DFT results

| compound | case | functional | remark | solute binding energy relative to a substitutional site in bulk Mo, negative if bound [eV] |
|---|---|---|---|---|
| Nb at the Σ11 symmetric tilt grain boundary of bcc Mo with boundary plane (332) and tilt axis [1-10] | on a Mo site at a distance of 0.7 Å from the grain boundary plane, 1 solute atom per 0.93 nm² of boundary | r2SCAN | this method missed its lab check | 0.51 |